Simulation summary

HgCN2 (P21/c), (011) surface, ending in Hg over N, C and N / r2SCAN+rVV10 / theoretical gap at face: 2.06 eV
Ba2SnS4 (P21/c), (10-1) surface, ending in 2 S over S / r2SCAN+rVV10 / theoretical gap at face: 2.42 eV